Calculated properties

crystal; symmetry; system; experimental value; theory; result
Ca2Au2In; P4/mbm; -; -; r²SCAN; "crystallographic density D_x 8.05 g/cm3; decomposition energy (negative if stable) 32 meV atom⁻¹; cohesive energy 3.46 eV/atom; density of states at the Fermi level 0.55 per eV per atom"
Lu4As2Te3; Immm; -; -; r²SCAN; magnetic moment per atom 0.00 Bohr magnetons per atom
Al3PSe3; Cm; -; -; a fit to the RPA's screening (on r2SCAN's bands); inverse screening radius 1.19 Å⁻¹
SrNi5GeSi2; Cmcm; no spin; -; r²SCAN; heat of formation -0.51 eV/atom
KGaSnSe4; P2; -; -; r²SCAN; mean atomic volume 31.4 Å³/atom
AgAu2I3; C2/m; -; -; HSE; calculated electronic band gap 2.52 eV
Li6BeF8; Fm-3m; -; -; HSE; calculated electronic band gap 11.17 eV
BiOF; Pnma; -; BiOF (P4/nmm): band gap 3.6 eV (approximate value), band gap 3.4 eV; HSE; "calculated lowest direct bandgap 4.66 eV; calculated band gap with SOC 4.19 eV"